First-principles data

Ag₆Pd₆Sr (space group Immm) by r²SCAN => plasma frequency 4.54 eV, √⟨v_F²⟩ 6.53 ×10⁵ m/s, interconnect figure of merit ρλ 16.3 ×10⁻¹⁶ Ω m², minimum plasma energy ħω_p 4.25 eV, ω_p,max 4.78 eV, figure of merit ρλ along the optimal transport axis 14.4 ×10⁻¹⁶ Ω m²